r2SCAN predicts that SrAu2GaAl [P4/nmm] has a resistivity times mean free path along worst axis of 32.4 ×10⁻¹⁶ Ω m².
r2SCAN predicts that Mg5Pt6Ga [Immm] has a resistivity times mean free path along worst axis of 20.5 ×10⁻¹⁶ Ω m².
r2SCAN predicts that La3Ni3Sn [P63/m] has a resistivity times mean free path along worst axis of 71.2 ×10⁻¹⁶ Ω m².
r2SCAN+rVV10 gives CaLaY2As4 [P2/m] a resistivity times mean free path along worst axis of 31.2 ×10⁻¹⁶ Ω m².
r2SCAN predicts that RhPdP [P4/nmm] has a resistivity times mean free path along worst axis of 37.8 ×10⁻¹⁶ Ω m².
r2SCAN gives BaMgGaSn2 [I-4m2] a resistivity times mean free path along worst axis of 29.3 ×10⁻¹⁶ Ω m².
r2SCAN+rVV10 predicts that PdPS4 [P-1] has a resistivity times mean free path along worst axis of 126 ×10⁻¹⁶ Ω m².
r2SCAN predicts that Sc2MgNbC [P4/mmm] has a resistivity times mean free path along worst axis of 28.5 ×10⁻¹⁶ Ω m².
r2SCAN predicts that PdAu5In2 [Pbam] has a resistivity times mean free path along worst axis of 10.6 ×10⁻¹⁶ Ω m².
r2SCAN predicts that CuAu2 [C2/m] has a resistivity times mean free path along worst axis of 10.2 ×10⁻¹⁶ Ω m².
r2SCAN predicts that Sr2CaCu2 [P4/mbm] has a resistivity times mean free path along worst axis of 30.3 ×10⁻¹⁶ Ω m².
r2SCAN+rVV10 predicts that Ag5MnTe6 [C2/m] has a resistivity times mean free path along worst axis of 18.8 ×10⁻¹⁶ Ω m² and a spin polarisation of current of 43 %.
r2SCAN gives Zn7Al5 [C2/m] a resistivity times mean free path along worst axis of 12.2 ×10⁻¹⁶ Ω m².
r2SCAN predicts that La3Ir2CuIn3 [P-62m] has a resistivity times mean free path along worst axis of 28.9 ×10⁻¹⁶ Ω m².
r2SCAN+rVV10 gives La2BeSb4 [P-4m2] a resistivity times mean free path along worst axis of 70.8 ×10⁻¹⁶ Ω m².
r2SCAN gives NiPtSb [P21/m] a resistivity times mean free path along worst axis of 16.6 ×10⁻¹⁶ Ω m².
r2SCAN gives Y4NiSe2S [P2/m] a resistivity times mean free path along worst axis of 58.5 ×10⁻¹⁶ Ω m².
r2SCAN+rVV10 gives Tl4As [P4/nbm] a resistivity times mean free path along worst axis of 35.0 ×10⁻¹⁶ Ω m².
r2SCAN predicts that Ba2Pt7In12 [P-6] has a resistivity times mean free path along worst axis of 44.9 ×10⁻¹⁶ Ω m².
r2SCAN gives TbRh3B2 [P6/mmm] a resistivity times mean free path along worst axis of 28.1 ×10⁻¹⁶ Ω m².
r2SCAN predicts that Pd5Ga2Sn [I4/mcm] has a resistivity times mean free path along worst axis of 17.4 ×10⁻¹⁶ Ω m².
r2SCAN+rVV10 gives YGaBr [P-3m1] a resistivity times mean free path along worst axis of 314 ×10⁻¹⁶ Ω m².
r2SCAN gives Cr3Co3B4 [Amm2] a resistivity times mean free path along worst axis of 18.2 ×10⁻¹⁶ Ω m² and a spin polarisation of current of -4 %.
r2SCAN gives Rh3Zn3Ga [Cmmm] a resistivity times mean free path along worst axis of 16.0 ×10⁻¹⁶ Ω m².